Calculations on the reaction Si-H* + InMe3 → Si-InMe2* + CH4 (ligand exchange on a hydrogen-ended surface) on (111) face of silicon with one hydrogen atom chemisorbed on every outermost atom (simulation box cross-sectional area: 1.15 nm2) with transition-state theory on r²SCAN+rVV10 (remark: not checked against measurements) yield a log_10 k(300 °C) for barrier crossing by the adsorbed reactant (k in s⁻¹) of 2.2 and a log_10 k(400 °C) for barrier crossing by the adsorbed reactant (k in s⁻¹) of 3.5.